First-principles data

bare Ru(0001), surface Ru atom (bonded to H and 9 Ru; level with the adsorbate-free surface's top heavy atom; one of 2 alike) beside the adsorbed product of the step C5H5* → C5H4* + H* (earlier: Cp is adsorbed alone), coverage 0.99 per nm² by r2SCAN on r2SCAN+rVV10 geometries (remark: the product may have lower forms) -> Bader charge of Ru (ground state) 0.01 e, Bader charge of Ru (with the core hole, counting its charge) -0.27 e